Calculated properties

formula  case  functional  remark  +1/0 trap level above the valence band edge of amorphous HfO2 [eV]
interstitial H near the interface of amorphous HfO2 on amorphous SiO2  3.8 Å into the amorphous HfO2 from interface 1, bonded to 1 O at charge +1, bonded to 3 Hf at charge -1  HISS  one site in one model; one charge is only metastable; the same calculation in HSE06 missed its lab check  6.67